Relaxed structures from a DFT study of interstitial O near the interface of orthorhombic Hf0.5Zr0.5O2(100) on amorphous SiO2

They can include metastable forms and reference structures, such as a clean host or a free molecule. Learned potentials proposed many of the starting structures, and made any amorphous part.

A periodic cell (Hf25O175Si37Zr25, charge +2), relaxed in r2SCAN:
262
Lattice="11.3069 0 0 0.0483 11.343 0 0 0 25.8547" pbc="T T T"
O 11.181 10.311 0.048
O 4.961 7.573 0.123
O 6.748 0.992 0.183
O 2.87 5.979 0.153
O 7.262 8.818 0.208
O 9.309 1.848 0.261
O 0.302 6.768 0.283
O 4.823 3.999 0.431
O 2.454 10.859 0.412
Zr 2.489 1.889 0.929
Zr 9.098 4.094 0.883
Hf 1.049 4.94 0.857
Hf 3.517 9.156 0.902
Zr 11.277 8.615 1.14
Zr 4.688 5.784 1.204
Zr 6.839 10.62 1.301
Hf 10.485 0.643 1.441
Hf 5.949 2.714 1.379
Hf 8.228 7.386 1.358
O 8.832 10.745 1.749
O 4.267 1.502 1.833
O 10.904 3.605 1.751
O 6.616 6.143 1.8
O 1.825 8.293 1.826
O 7.749 3.317 2.421
O 2.079 3.468 2.386
O 1.014 1.143 2.505
O 8.925 5.621 2.542
O 9.917 7.937 2.54
O 5.313 10.189 2.488
O 4.224 7.946 2.554
O 3.374 5.601 2.705
O 11.088 10.233 2.731
O 6.563 1.055 2.762
O 0.712 5.91 2.855
O 7.475 8.724 2.896
O 5.348 3.935 3.033
O 9.847 1.617 3.14
O 2.873 10.446 3.121
Zr 2.503 7.243 3.513
Zr 0.298 2.975 3.587
Zr 7.083 5.108 3.641
Zr 4.774 0.591 3.711
Zr 9.265 9.709 3.713
Hf 10.309 6.324 3.911
Hf 5.637 8.606 3.949
Hf 8.023 1.849 4.034
Hf 3.481 4.057 4.028
O 2.386 9.434 4.078
Hf 1.13 11.133 4.056
O 3.479 1.972 4.433
O 5.881 6.535 4.427
O 10.35 4.282 4.513
O 8.148 11.13 4.546
O 0.71 7.657 4.745
O 5.018 10.363 5.039
O 0.424 1.448 5.105
O 7.317 3.585 5.074
O 2.747 5.827 5.137
O 9.535 8.157 5.104
O 1.73 3.59 5.232
O 8.524 5.864 5.194
O 6.172 1.304 5.311
O 4.049 8.035 5.276
O 10.862 10.389 5.286
O 6.954 8.856 5.637
O 4.698 4.258 5.716
O 0.238 6.622 5.685
O 9.144 2.055 5.801
O 2.431 11.233 5.769
Zr 2.325 1.856 6.338
Zr 9.12 4.134 6.324
Zr 4.606 6.351 6.292
Zr 6.863 10.893 6.322
Zr 11.256 8.74 6.483
Hf 3.603 9.72 6.549
Hf 8.098 7.461 6.576
Hf 10.351 0.713 6.686
Hf 5.892 2.907 6.694
Hf 1.489 5.099 6.719
O 1.884 8.62 7.023
O 6.451 6.25 7.091
O 4.16 1.797 7.193
O 10.983 4.071 7.158
O 8.698 10.844 7.167
O 5.374 10.276 7.639
O 0.828 1.192 7.655
O 7.644 3.479 7.747
O 3.197 5.678 7.73
O 9.844 7.987 7.692
O 8.791 5.734 7.842
O 4.235 8.041 7.853
O 10.992 10.299 7.903
O 6.544 1.193 7.973
O 2.011 3.451 7.96
O 0.75 6.348 8.262
O 7.477 8.622 8.28
O 9.768 1.819 8.428
O 5.264 3.984 8.43
O 3.05 10.85 8.363
Zr 6.959 5.269 8.944
Zr 2.509 7.489 8.895
Zr 4.745 0.673 8.971
Zr 0.186 2.935 8.999
Zr 9.133 9.789 8.98
Hf 10.224 6.445 9.213
Hf 1.228 10.898 9.194
Hf 5.674 8.757 9.282
Hf 7.922 1.996 9.389
Hf 3.465 4.08 9.404
O 1.198 8.826 9.614
O 5.693 6.66 9.662
O 10.314 4.402 9.831
O 8.198 0.003 9.95
O 3.52 2.005 9.987
O 0.602 1.276 10.166
O 9.627 8.189 10.239
O 2.727 5.885 10.259
O 5.156 10.508 10.265
O 7.304 3.763 10.44
O 8.426 6.025 10.414
O 10.694 10.434 10.409
O 3.895 8.262 10.531
O 6.182 1.514 10.64
O 1.619 3.598 10.647
O 7.087 9.022 10.874
O 0.036 6.591 11.008
O 4.672 4.354 11.067
O 2.246 10.891 11.131
O 9.171 2.255 11.161
Zr 9.045 4.331 11.542
Zr 4.454 6.474 11.465
Zr 0.151 8.721 11.467
Zr 2.191 1.611 11.56
Hf 10.049 0.476 11.729
Zr 6.757 11.014 11.699
Hf 8.253 7.623 11.849
Hf 1.251 5.32 11.891
O 6.392 6.464 12.147
Hf 5.915 3.095 12.156
O 1.861 8.27 12.264
Hf 3.369 9.575 12.341
O 10.881 4.041 12.537
O 8.488 11.158 12.586
O 0.304 1.535 12.663
O 3.034 5.854 12.859
O 9.915 8.238 12.885
O 3.503 1.012 12.966
O 8.786 5.876 13.012
O 11.007 10.378 12.986
O 5.201 10.431 13.103
O 6.113 1.315 13.16
O 7.46 3.881 13.246
O 4.623 7.826 13.177
O 1.911 3.333 13.29
Si 0.297 2.933 13.459
O 7.292 8.391 13.499
O 4.54 3.459 13.593
Si 6.118 7.329 13.57
Si 4.824 0.542 13.809
O 0.823 5.905 13.801
Si 10.366 9.313 14.051
Si 7.822 5.225 14.177
O 2.708 9.911 14.179
Si 3.176 3.545 14.422
Si 2.304 6.164 14.358
O 6.503 6.118 14.616
O 0.341 8.725 14.819
O 11.043 2.723 14.903
O 9.225 9.615 15.149
O 2.907 4.923 15.208
O 2.59 7.489 15.202
Si 1.901 8.961 15.201
O 4.771 0.692 15.425
O 2.861 2.362 15.479
O 8.697 5.01 15.502
O 0.371 0.288 15.98
Si 11.065 1.759 16.209
Si 4.098 1.844 16.387
O 9.557 7.357 16.446
O 5.042 3.172 16.547
O 9.508 1.564 16.587
Si 9.239 8.942 16.646
Si 9.434 5.775 16.746
O 1.816 9.568 16.711
O 10.819 4.993 17.054
Si 0.571 10.5 17.163
O 0.554 2.605 17.328
O 7.494 3.073 17.302
O 7.811 9.125 17.434
O 10.479 9.681 17.404
Si 8.689 2.158 17.846
Si 6.042 3.582 17.759
O 3.664 1.391 17.881
Si 11.086 3.787 18.123
O 8.651 5.582 18.127
O 6.108 5.155 18.164
O 0.887 11.313 18.526
O 8.061 0.923 18.661
O 9.727 3.08 18.696
Si 7.086 8.898 18.898
O 5.569 2.728 19.048
Si 7.352 5.802 19.023
O 5.466 9.039 19.149
Si 4.258 1.831 19.344
O 0.682 4.291 19.334
O 7.322 7.371 19.333
O 1.28 6.874 19.672
O 7.78 9.95 19.909
Si 8.437 0.054 19.964
Si 0.303 10.917 19.981
O 4.711 0.509 20.128
O 0.523 9.336 20.095
O 10.062 11.241 20.073
O 3.299 2.642 20.388
O 7.497 5.027 20.43
Si 1.161 5.41 20.356
O 3.076 8.727 20.367
Si 1.553 8.21 20.553
Si 4.682 8.771 20.563
O 2.617 5.08 20.947
O 0.976 0.391 21.157
O 7.978 0.887 21.246
O 5.085 4.367 21.177
O 5.163 7.404 21.303
Si 3.581 3.893 21.409
O 0.154 5.501 21.632
Si 4.692 0.121 21.702
Si 6.588 4.591 21.686
O 5.068 9.895 21.674
O 1.133 7.889 22.099
O 7.193 3.232 22.294
O 3.269 0.369 22.374
Si 7.224 1.633 22.419
Si 1.702 0.613 22.557
O 5.742 1.009 22.552
O 6.501 5.753 22.823
Si 0.449 6.586 22.795
Si 5.453 6.988 22.837
O 3.421 3.635 23.014
O 1.416 2.098 23.145
O 4.077 6.618 23.607
O 10.397 6.785 23.647
O 6.151 8.209 23.682
O 1.249 10.908 23.708
O 8.078 1.348 23.778
O 1.577 6.11 23.853
Si 2.542 2.816 24.093
Si 2.811 6.849 24.603
O 3.335 1.702 24.958
O 2.631 8.395 25.087
Si 10.172 6.441 25.221
Si 5.892 8.642 25.191
Si 7.919 1.837 25.273
Si 1.164 11.113 25.285
O 1.899 3.568 25.436
O 10.657 4.776 25.462
O 7.413 3.342 25.647
O 5.185 10.034 25.654
O 0.648 1.238 25.838
O 8.627 5.897 25.775
O 9.67 7.994 25.833

A periodic cell (Hf25O175Si37Zr25), relaxed in r2SCAN:
262
Lattice="11.3069 0 0 0.0483 11.343 0 0 0 25.8547" pbc="T T T"
O 2.867 5.975 -0.001
O 6.666 1.11 0.119
O 4.83 7.648 0.233
O 2.267 10.863 0.191
O 9.247 1.87 0.292
O 4.855 4.054 0.294
O 0.312 6.765 0.276
O 7.2 8.829 0.331
Hf 3.301 9.225 0.649
Zr 9.131 4.111 0.945
Zr 2.398 1.784 0.993
Hf 1.14 5.007 1.001
Zr 11.189 8.627 1.116
Zr 4.611 5.745 1.195
Hf 5.928 2.804 1.345
Zr 6.819 10.754 1.264
Hf 10.411 0.614 1.447
Hf 8.209 7.355 1.413
O 1.782 8.34 1.669
O 4.261 1.639 1.765
O 10.938 3.721 1.837
O 6.588 6.116 1.768
O 8.75 10.714 1.761
O 0.871 1.077 2.429
O 7.684 3.362 2.427
O 2.991 5.515 2.42
O 2.016 3.312 2.502
O 9.925 7.92 2.538
O 8.898 5.621 2.594
O 6.486 1.155 2.721
O 5.627 10.188 2.651
O 11.021 10.228 2.66
O 3.82 8.677 2.763
O 5.226 4.152 2.928
O 0.666 6.143 2.938
O 4.532 7.398 2.863
O 3.004 10.938 2.968
O 9.759 1.646 3.101
O 7.552 8.485 3.076
Zr 4.633 0.546 3.632
Zr 0.237 2.856 3.631
Zr 7.066 5.155 3.641
Zr 2.366 7.304 3.567
Zr 9.247 9.68 3.735
Hf 7.939 1.853 4.027
Hf 3.401 4.088 3.969
Hf 10.283 6.32 4.032
Hf 1.267 10.903 3.959
Hf 5.718 8.643 4.085
O 1.28 8.807 4.434
O 3.546 2.046 4.494
O 10.341 4.257 4.524
O 8.083 11.119 4.517
O 5.976 6.535 4.611
O 0.518 1.287 5.017
O 2.8 5.835 5.024
O 7.29 3.597 5.054
O 9.593 8.098 5.069
O 5.039 10.407 5.128
O 1.679 3.578 5.241
O 6.206 1.339 5.344
O 8.519 5.836 5.259
O 4.018 8.092 5.331
O 10.724 10.388 5.263
O 4.681 4.271 5.697
O 0.241 6.555 5.693
O 7.003 8.878 5.725
O 2.463 11.087 5.713
O 9.18 2.036 5.762
Zr 2.33 1.815 6.287
Zr 9.116 4.094 6.322
Zr 4.611 6.348 6.293
Zr 0.095 8.651 6.268
Zr 6.859 10.953 6.329
Hf 10.379 0.645 6.609
Hf 1.376 5.152 6.648
Hf 8.135 7.433 6.615
Hf 3.672 9.703 6.64
Hf 5.849 2.92 6.667
O 1.936 8.573 7.12
O 4.153 1.752 7.203
O 10.968 4.012 7.171
O 6.447 6.268 7.167
O 8.698 10.864 7.186
O 0.83 1.155 7.595
O 9.914 7.972 7.641
O 7.622 3.459 7.73
O 3.139 5.685 7.668
O 5.435 10.253 7.713
O 11.053 10.236 7.827
O 2.01 3.41 7.949
O 8.794 5.71 7.871
O 4.284 8.009 7.913
O 6.542 1.185 7.998
O 0.76 6.281 8.343
O 9.775 1.787 8.426
O 5.235 3.993 8.425
O 7.537 8.574 8.36
O 3.077 10.851 8.389
Zr 6.954 5.248 8.946
Zr 2.513 7.451 8.889
Zr 9.231 9.76 8.899
Zr 4.765 0.66 8.995
Zr 0.192 2.913 8.962
Hf 1.227 10.853 9.148
Hf 10.227 6.448 9.195
Hf 5.713 8.732 9.321
Hf 7.949 1.955 9.367
Hf 3.429 4.06 9.367
O 5.708 6.637 9.716
O 1.221 8.795 9.651
O 10.317 4.384 9.832
O 3.546 1.996 10.011
O 8.303 11.304 9.988
O 0.651 1.24 10.111
O 9.621 8.182 10.248
O 2.743 5.849 10.266
O 5.151 10.487 10.303
O 7.309 3.724 10.432
O 8.423 6.007 10.428
O 10.728 10.412 10.37
O 1.611 3.572 10.646
O 3.902 8.232 10.581
O 6.201 1.478 10.659
O 0.027 6.58 11.026
O 7.037 8.983 10.973
O 4.671 4.32 11.071
O 2.262 10.857 11.138
O 9.18 2.236 11.157
Zr 2.191 1.57 11.534
Zr 9.051 4.31 11.516
Zr 4.468 6.432 11.477
Zr 0.158 8.702 11.458
Hf 10.002 0.438 11.678
Zr 6.752 10.987 11.721
Hf 1.244 5.297 11.87
Hf 8.254 7.59 11.859
Hf 5.909 3.067 12.134
O 6.403 6.41 12.182
O 1.847 8.26 12.311
Hf 3.374 9.54 12.328
O 10.881 4.026 12.519
O 0.281 1.507 12.612
O 8.482 11.147 12.623
O 3.013 5.837 12.861
O 9.912 8.214 12.895
O 3.48 0.995 12.991
O 8.795 5.837 13.024
O 10.994 10.363 12.957
O 5.188 10.404 13.134
O 6.088 1.293 13.179
O 7.456 3.836 13.245
O 4.63 7.774 13.217
O 1.901 3.297 13.292
Si 0.286 2.897 13.413
O 4.538 3.443 13.603
Si 6.124 7.274 13.598
O 7.311 8.321 13.558
Si 4.798 0.519 13.822
O 0.801 5.881 13.796
Si 10.351 9.314 14.029
Si 7.819 5.177 14.166
O 2.718 9.889 14.199
Si 3.167 3.531 14.41
Si 2.278 6.151 14.35
O 6.503 6.054 14.644
O 0.313 8.749 14.84
O 11.007 2.697 14.854
O 9.208 9.628 15.129
O 2.89 4.909 15.202
O 2.537 7.468 15.226
Si 1.884 8.958 15.204
O 4.747 0.669 15.451
O 2.863 2.369 15.501
O 8.693 4.964 15.505
O 0.333 0.28 15.936
Si 11.059 1.764 16.171
Si 4.089 1.833 16.404
O 9.494 7.353 16.437
O 9.514 1.584 16.601
O 5.075 3.128 16.575
Si 9.199 8.946 16.613
Si 9.415 5.765 16.725
O 1.779 9.579 16.723
O 10.825 5.024 17.035
Si 0.514 10.505 17.133
O 0.573 2.632 17.26
O 7.512 3.042 17.401
O 7.769 9.158 17.4
O 10.434 9.671 17.397
Si 6.046 3.548 17.799
O 3.638 1.423 17.916
Si 8.746 2.157 17.895
Si 11.135 3.811 18.081
O 8.651 5.55 18.118
O 6.097 5.13 18.165
O 0.706 0.051 18.468
O 8.186 0.901 18.724
O 9.802 3.094 18.708
Si 7.086 8.907 18.876
Si 7.345 5.793 18.999
O 5.555 2.72 19.101
O 5.481 9.084 19.194
O 0.771 4.329 19.26
O 7.306 7.367 19.254
Si 4.222 1.851 19.39
O 1.343 6.911 19.666
O 7.837 9.904 19.899
Si 8.48 0.008 20.029
Si 0.34 10.987 19.975
O 0.704 9.433 20.05
O 4.627 0.51 20.171
Si 1.175 5.438 20.33
O 10.091 11.171 20.256
O 7.483 5.058 20.424
O 3.303 2.678 20.458
O 3.152 8.669 20.504
Si 1.597 8.23 20.581
Si 4.757 8.798 20.639
O 1.049 0.565 21.049
O 2.588 5.093 21.011
O 5.071 4.426 21.233
O 7.906 0.809 21.282
O 5.339 7.462 21.35
Si 3.574 3.928 21.495
O 0.081 5.536 21.529
Si 6.596 4.613 21.695
O 5.113 9.944 21.736
Si 4.648 0.151 21.756
O 1.015 7.919 22.07
O 7.209 3.229 22.227
O 3.216 0.332 22.436
Si 7.195 1.64 22.43
Si 1.66 0.714 22.524
O 5.684 1.087 22.573
Si 0.38 6.572 22.745
O 6.574 5.753 22.854
Si 5.53 6.993 22.887
O 1.422 2.191 23.143
O 3.436 3.664 23.098
O 4.107 6.593 23.529
O 1.018 11.01 23.57
O 1.577 6.057 23.694
O 10.368 6.726 23.651
O 8.066 1.392 23.777
O 6.156 8.178 23.821
Si 2.53 2.847 24.182
Si 2.79 6.803 24.462
O 2.581 8.375 24.846
O 3.265 1.667 24.986
Si 10.18 6.39 25.247
Si 0.923 11.182 25.156
Si 7.891 1.927 25.265
Si 5.846 8.65 25.317
O 10.687 4.759 25.502
O 7.433 3.434 25.621
O 1.904 3.556 25.561
O 5.133 10.076 25.674
O 0.495 1.284 25.776
O 8.639 5.864 25.814
O 9.633 7.958 25.815
O 11.013 10.323 25.814

A periodic cell (Hf25O175Si37Zr25, charge +1, net moment 1 μB), relaxed in r2SCAN:
262
Lattice="11.3069 0 0 0.0483 11.343 0 0 0 25.8547" pbc="T T T"
O 11.193 10.311 0.048
O 4.984 7.571 0.13
O 6.749 1.014 0.192
O 2.888 5.985 0.158
O 7.284 8.825 0.217
O 9.315 1.863 0.268
O 0.332 6.79 0.285
O 4.832 4.03 0.433
O 2.471 10.866 0.392
Zr 2.486 1.901 0.935
Zr 9.107 4.124 0.919
Hf 1.067 4.961 0.886
Hf 3.537 9.162 0.892
Zr 11.287 8.626 1.167
Zr 4.689 5.8 1.254
Zr 6.851 10.632 1.304
Hf 10.491 0.656 1.442
Hf 5.946 2.744 1.391
Hf 8.246 7.39 1.385
O 10.918 3.596 1.745
O 8.84 10.759 1.748
O 4.268 1.525 1.83
O 6.629 6.158 1.818
O 1.852 8.328 1.805
O 7.746 3.336 2.437
O 2.086 3.474 2.385
O 1.013 1.155 2.505
O 5.328 10.201 2.485
O 8.947 5.64 2.56
O 4.23 7.96 2.551
O 9.917 7.956 2.553
O 3.336 5.633 2.716
O 11.099 10.257 2.718
O 6.56 1.075 2.765
O 0.709 5.9 2.856
O 7.475 8.737 2.904
O 5.332 3.981 3.024
O 9.842 1.617 3.142
O 2.915 10.545 3.083
Zr 0.287 2.983 3.593
Zr 2.478 7.304 3.554
Zr 4.768 0.607 3.708
Zr 7.109 5.131 3.653
Zr 9.283 9.723 3.717
Hf 5.639 8.612 3.948
Hf 8.021 1.854 4.044
Hf 3.461 4.09 4.031
Hf 10.38 6.369 3.982
O 2.492 9.519 4.032
Hf 1.135 11.133 4.056
O 3.479 1.993 4.439
O 5.869 6.543 4.432
O 10.312 4.256 4.498
O 0.674 7.957 4.471
O 8.132 11.127 4.541
O 5.012 10.373 5.036
O 0.425 1.444 5.102
O 7.307 3.588 5.081
O 2.714 5.851 5.146
O 9.468 8.178 5.106
O 1.709 3.603 5.227
O 8.502 5.869 5.198
O 6.165 1.31 5.315
O 4.023 8.041 5.267
O 10.856 10.383 5.274
O 4.682 4.267 5.72
O 6.915 8.851 5.665
O 9.138 2.042 5.809
O 2.425 11.239 5.78
O 11.331 6.434 5.851
Zr 2.313 1.874 6.336
Zr 9.122 4.141 6.312
Zr 4.583 6.356 6.295
Zr 6.853 10.893 6.317
Zr 11.279 8.62 6.378
Hf 3.599 9.722 6.549
Hf 8.086 7.457 6.582
Hf 10.357 0.687 6.675
Hf 5.882 2.912 6.69
Hf 1.411 5.13 6.703
O 1.892 8.579 7.007
O 6.432 6.242 7.1
O 4.15 1.795 7.196
O 10.962 3.986 7.177
O 8.69 10.842 7.159
O 5.367 10.275 7.64
O 0.826 1.177 7.653
O 7.64 3.468 7.746
O 3.17 5.68 7.724
O 9.847 7.978 7.682
O 8.78 5.724 7.847
O 4.241 8.035 7.853
O 11.007 10.259 7.864
O 6.534 1.187 7.971
O 1.994 3.442 7.963
O 0.755 6.315 8.343
O 7.481 8.618 8.302
O 9.764 1.768 8.446
O 5.251 3.98 8.43
O 3.044 10.827 8.365
Zr 6.949 5.256 8.939
Zr 2.506 7.474 8.89
Zr 9.176 9.779 8.934
Zr 4.736 0.665 8.964
Zr 0.175 2.918 8.995
Hf 10.208 6.445 9.209
Hf 1.211 10.878 9.168
Hf 5.675 8.747 9.283
Hf 7.92 1.972 9.377
Hf 3.441 4.078 9.384
O 1.195 8.809 9.617
O 5.684 6.648 9.671
O 10.299 4.39 9.834
O 3.511 1.996 9.985
O 8.241 11.314 9.951
O 0.603 1.253 10.161
O 9.608 8.187 10.242
O 2.723 5.874 10.268
O 5.147 10.499 10.261
O 7.298 3.746 10.438
O 8.411 6.016 10.416
O 10.696 10.421 10.39
O 3.888 8.248 10.54
O 6.175 1.499 10.634
O 1.606 3.586 10.65
O 7.035 8.99 10.918
O 11.314 6.582 11.029
O 4.662 4.338 11.064
O 2.246 10.873 11.128
O 9.162 2.239 11.162
Zr 2.183 1.592 11.546
Zr 9.039 4.318 11.531
Zr 4.452 6.456 11.464
Zr 0.145 8.707 11.458
Hf 10.035 0.46 11.709
Zr 6.754 10.997 11.687
Hf 1.237 5.309 11.884
Hf 8.242 7.609 11.85
Hf 5.908 3.082 12.138
O 6.388 6.433 12.158
O 1.849 8.258 12.271
Hf 3.365 9.558 12.321
O 10.87 4.027 12.541
O 8.485 11.136 12.585
O 0.288 1.519 12.657
O 3.021 5.839 12.857
O 9.905 8.23 12.888
O 3.493 1.005 12.967
O 8.782 5.859 13.012
O 11.006 10.368 12.971
O 5.19 10.416 13.097
O 6.106 1.3 13.151
O 7.454 3.858 13.245
O 4.62 7.801 13.185
O 1.901 3.315 13.292
Si 0.287 2.915 13.453
O 7.294 8.352 13.527
O 4.536 3.446 13.591
Si 6.112 7.299 13.577
Si 4.816 0.528 13.797
O 0.811 5.889 13.803
Si 10.362 9.311 14.039
Si 7.816 5.204 14.168
O 2.71 9.896 14.173
Si 3.171 3.533 14.413
Si 2.294 6.149 14.352
O 6.494 6.083 14.624
O 0.333 8.727 14.821
O 11.037 2.707 14.903
O 9.229 9.625 15.146
O 2.901 4.909 15.204
O 2.575 7.473 15.202
Si 1.899 8.951 15.189
O 4.77 0.681 15.418
O 2.861 2.356 15.483
O 8.7 5 15.495
O 0.378 0.285 15.985
Si 11.069 1.755 16.213
Si 4.104 1.836 16.378
O 9.556 7.358 16.437
O 5.053 3.161 16.537
O 9.516 1.551 16.611
Si 9.244 8.945 16.637
Si 9.436 5.774 16.729
O 1.821 9.558 16.704
O 10.823 4.997 17.045
Si 0.579 10.491 17.16
O 0.555 2.608 17.331
O 7.503 3.073 17.3
O 7.816 9.132 17.429
O 10.485 9.676 17.404
Si 6.047 3.582 17.746
O 3.677 1.39 17.878
Si 8.694 2.161 17.859
Si 11.091 3.796 18.119
O 6.112 5.157 18.144
O 8.657 5.583 18.114
O 0.906 11.302 18.523
O 8.053 0.944 18.691
O 9.733 3.091 18.7
Si 7.094 8.901 18.892
O 5.574 2.739 19.042
Si 7.354 5.803 19.005
O 5.476 9.048 19.155
Si 4.268 1.837 19.34
O 0.682 4.31 19.33
O 7.324 7.371 19.316
O 1.29 6.888 19.678
O 7.798 9.946 19.905
Si 8.447 0.053 19.975
Si 0.317 10.926 19.982
O 4.728 0.52 20.13
O 0.536 9.347 20.114
O 10.073 11.248 20.052
O 3.307 2.648 20.383
O 7.499 5.026 20.409
Si 1.167 5.421 20.359
O 3.09 8.733 20.377
Si 1.566 8.218 20.567
Si 4.698 8.778 20.574
O 2.626 5.084 20.938
O 0.974 0.415 21.156
O 5.092 4.372 21.175
O 7.997 0.852 21.281
O 5.184 7.414 21.311
Si 3.588 3.898 21.41
O 0.167 5.511 21.637
Si 4.699 0.133 21.705
Si 6.599 4.591 21.673
O 5.082 9.907 21.679
O 1.147 7.895 22.108
O 7.21 3.227 22.26
O 3.269 0.376 22.361
Si 7.235 1.633 22.431
Si 1.704 0.629 22.56
O 5.746 1.022 22.556
O 6.529 5.752 22.808
Si 0.468 6.59 22.81
Si 5.478 6.986 22.845
O 3.426 3.642 23.011
O 1.423 2.115 23.143
O 4.105 6.6 23.605
O 10.418 6.791 23.661
O 6.176 8.202 23.691
O 1.249 10.921 23.703
O 8.079 1.375 23.794
O 1.608 6.109 23.848
Si 2.547 2.831 24.103
Si 2.841 6.845 24.607
O 3.342 1.714 24.956
O 2.673 8.398 25.061
Si 10.191 6.456 25.241
Si 5.918 8.639 25.202
Si 7.921 1.863 25.294
Si 1.17 11.116 25.285
O 1.904 3.58 25.442
O 10.673 4.798 25.489
O 5.21 10.037 25.643
O 7.421 3.368 25.665
O 0.655 1.243 25.832
O 8.64 5.911 25.783
O 9.688 8.003 25.849
